Simulation summary

Compound  Space group  Case  experiment  Method  Remark  Result
zinc-blende GaN  F-43m  (110) surface, 11.3 Å film  GaN (P63mc): electron affinity = 4.1 eV  GGA-PBEsol  -  conduction band minimum below the vacuum level 4.26 eV
Mg1 Sb2  P21/m  -  -  GGA-PBEsol  -  cell volume per atom 25.9 Å³ per atom
C1 O1 Ti2  R-3m  Hf_Ti defect, with 25% hafnium  -  GGA-PBE  -  density of states N(E) averaged over approximately EF ± 0.4 eV 0.374 states/eV per atom
Br1 P1 Ti1  Pmmn  Nb_Ti defect, 1/8 substitution  -  vdW-DF-cx  doubtful: the average over energy may be far from the value at the Fermi level itself, and can even change the other way  density of states N(E) averaged over approximately EF ± 0.4 eV 0.287 states/eV per atom